First-principles data

According to PBEsol + non-self-consistent spin-orbit coupling on rescaled r2SCAN geometries, TaC [No. 225] (remark: not checked against measurements) has a bulk ballistic conductance per unit area along [101̄] at 300 K of 1.08 ×10¹⁵ S/m². At the LAK ΔSCF on r2SCAN geometries level, the nearest metal to an H on metal at an O vacancy holding two H (charge 0) in amorphous indium gallium zinc oxide with an atomic ratio of In:Ga:Zn = 1:1:4 (remark: not checked against measurements; a learned potential made the glass; some sites include a lasting rearrangement of the glass) shows a XPS binding-energy shift of Zn 2p from the zinc average in the defect-free film (highest value among 7 sites where the probed atom is Zn) of 0.46 eV and a 1σ of the Zn 2p CLS (N = 7 sites with Zn as that atom) of 0.25 eV.